- cubic Laves phase Ir2La: SevenNet-0 (machine-learned potential) lowest optical phonon frequency at Γ (imaginary shown as negative) 42.23 cm⁻¹
- A15 Cr3Ge, (001) biaxial strain, ε = -3%: SG4 lowest optical phonon frequency at Γ (imaginary shown as negative) 159.1 cm⁻¹
- Hf2NbO8Sn [Cmm2, #35]: PET-OMat-S (machine-learned potential) lowest optical phonon frequency at Γ (imaginary shown as negative) 98.52 cm⁻¹
- Sr3TaVO8 [R3m], on the lattice of Sr3VAsO8: r2SCAN+D3(BJ)-ATM lowest optical phonon frequency at Γ (imaginary shown as negative) -143.6 cm⁻¹, average high-frequency dielectric constant 3.601, static refractive index n(0) averaged over directions 1.898, double refraction (n_e − n_o) 0.024
- Ta2Si (ditantalum silicide) [I4/mcm, #140], (110) biaxial strain, ε = -2.4%: r²SCAN lowest optical phonon frequency at Γ (imaginary shown as negative) 117.5 cm⁻¹
- Y2IrCuC [P4/mmm]: PET-OMat-S (machine-learned potential) lowest optical phonon frequency at Γ (imaginary shown as negative) 44.85 cm⁻¹
- CuScSn [P63mc, #186]: PET-OMAD-S (machine-learned potential) lowest optical phonon frequency at Γ (imaginary shown as negative) 99.26 cm⁻¹
- Br4InNaRb2 [P2/m, #10]: PBEsol lowest optical phonon frequency at Γ (imaginary shown as negative) 27.71 cm⁻¹, average high-frequency dielectric constant 3.322, static refractive index n(0) averaged over directions 1.823
- Cr2Ta3 [R-3m, #166]: PET-OMat-S (machine-learned potential) lowest optical phonon frequency at Γ (imaginary shown as negative) 131.8 cm⁻¹
- Hf3Si2 [P4/mbm, #127], -3% biaxial (110) strain at constant perpendicular cell length: r²SCAN lowest optical phonon frequency at Γ (imaginary shown as negative) 105.2 cm⁻¹
- GaInN2 [Pmc21, #26]: r²SCAN lowest optical phonon frequency at Γ (imaginary shown as negative) 91.76 cm⁻¹, direction-averaged lattice contribution to the thermal conductivity at 300 K 71.62 W m-1 K-1, average lattice thermal conductivity of the isotopically pure crystal at 300 K 75.34 W m-1 K-1
- Pd5Rh [P4/mmm, #123], (100) biaxial strain, ε = -2%: PET-OMat-S (machine-learned potential) lowest optical phonon frequency at Γ (imaginary shown as negative) 70.56 cm⁻¹